DFT results

Crystal; Space group; Case; Theory; Calculated band gap [eV]
tetragonal Cd2 Mg1 S4 Zn1; No. 111; -; HSE06; 2.86
monoclinic Ba1 Ni1 O4 Sr2; No. 15; under an applied pressure of 5 GPa; PBEsol; 0.53